Calculated properties

## 1T-TiSe2 [P-3m1]
OFR2 results
bulk modulus: 32 GPa